crystal & case & functional & remark & binding energy of one atom to the rest of the adsorbed cluster, relative to an isolated adatom (positive if bound) [eV] \\
\hline
Ru_3 cluster on the clean ZrN(100) surface & lowest-energy geometry found, no chemical reaction with the support & RPBE & the same calculation in r2SCAN+rVV10 missed its lab check; the program warned about an electronic state & 0.70 \\
a 3-atom Ru cluster on α-cristobalite SiO2(101) with 4.9 Si-CH3 per nm² & lowest form found, unreacted with the surface & PBEsol & the same calculation in r2SCAN+rVV10 missed its lab check; may include a change of the surface itself; rests on an intact structure that is metastable against reacting with the surface & 3.41 \\